Sr2Pd3CuZn4 in P-4m2, Au substituting for Zn (site 3 of 3), 25% Au by BEEF-vdW => electronic density of states near the Fermi level (within about 0.4 eV) 0.354 states/eV per atom
Zr2TiVC4 in R3m, (11-20) surface, 7.9 Å film by DFT-r2SCAN => electronic density of states near the Fermi level (within about 0.2 eV) 0.308 states/eV per atom
InCu3O2 in Cmce by HISS => calculated lowest direct bandgap 1.248 eV
MgPd4Zn2Ga in P4/mmm, neutral Zn vacancy (next to 4 Ga and 8 Pd), 32-atom cell, from the pure elements by vdW-DF-cx (remark: doubtful: it includes the strain energy of another functional's geometry) => E_form 1.55 eV
tetragonal GaPt₃(101) in I4/mcm, 9.0 Å thick film by DFT-r2SCAN => E_surf 1.64 J m-2
monoclinic Hf₂PtSe₆Te₂V in Pm by r²SCAN+D3(BJ) => average distance between Pt and its 6 nearest neighbours 2.597 angstrom, average distance between V and its 6 nearest neighbours 2.597 angstrom
orthorhombic germanium monosulfide in Amm2, neutral Hᵢ defect, Ge-rich limit, 24-atom supercell by DFT-HSE06 (remark: doubtful: it includes the strain energy of another functional's geometry) => E_form 0.89 eV
tetragonal Mn₄NbP₂(001) in P4₂/mnm, 5.4 Å thick film by DFT-r2SCAN => average nearest-neighbor distance 2.235 angstrom, z_max − z_min of the slab's atomic positions 3.910 angstrom, minimum interatomic distance 2.013 angstrom
trigonal Al₄GaIn₃N₈ in P3m1, P_{N} defect (site 2 of 8), 1 out of 32 by DFT-HSE06 => calculated largest E_g near the Fermi energy 1.138 eV, calculated E_LUMO − E_HOMO 1.138 eV
hexagonal Ga₄MgYb(112̄0) in P6̄m2, 10.9 Å thick film by DFT-PBEsol => electronic density of states near the Fermi level (within about 0.2 eV) 0.702 states/eV per atom
CoPdNi10 in Imm2, neutral Pd-on-Ni antisite (site 2 of 7), 36-atom cell, from the pure elements by r²SCAN+rVV10 (remark: doubtful: it includes the strain energy of another functional's geometry) => E_form 0.07 eV
rhombohedral C₄NbTa₂V(112̄0) in R3m, 7.7 Å thick film by r²SCAN+SOC => electronic density of states near the Fermi level (within about 0.2 eV) 0.422 states/eV per atom
rhombohedral CdHg₃MgS₅ in R3m by DFT-r2SCAN => m_h* (harmonic average over directions) 0.214 m0
cubic CrF₆La in Fm3̄m by optPBE-vdW => enthalpy of formation -3.53 eV/atom
monoclinic As₂AuCuK₄ in C2/m by DFT-PBEsol => compression modulus 24 GPa
triclinic As₂Au₃La(100) in P1̄, 8.4 Å thick film by DFT-PBEsol => E_surf 0.72 J m-2
Sr6CuAg5Zn6 in P-62m by BEEF-vdW => electronic density of states near the Fermi level (within about 0.4 eV) 0.632 states/eV per atom
hexagonal Rh₂RuSn₃U₃ in P6̄ by DFT (LDA) (remark: doubtful: it includes the strain energy of another functional's geometry) => enthalpy of formation -0.26 eV/atom
orthorhombic CuK₂P in Cmcm by EV93 => calculated largest E_g near the Fermi energy 1.335 eV, calculated E_LUMO − E_HOMO 1.335 eV
BiRu3O6 in R3, neutral H interstitial, 30-atom cell by OFR2 => electronic density of states near the Fermi level (within about 0.4 eV) 0.586 states/eV per atom
Ta5Rh4Pt in P4/mmm, (101) surface, 8.4 Å film by DFT-r2SCAN => electronic density of states near the Fermi level (within about 0.2 eV) 0.754 states/eV per atom
monoclinic AlCa₂GaIn₂Mg₁₀ in C2 by HISS (remark: doubtful) => electronic density of states near the Fermi level (within about 0.4 eV) 0.260 states/eV per atom
tetragonal BCoNSc in P4/nmm by PBEsol+DMFT => largest screened d-shell local moment in the paramagnetic phase 0.123 Bohr magnetons, max. instantaneous d moment 1.407 Bohr magnetons
rhombohedral Bi₂PtSe in R3̄m by DFT-HSE06 (remark: doubtful: it includes the strain energy of another functional's geometry) => enthalpy of formation -0.24 eV/atom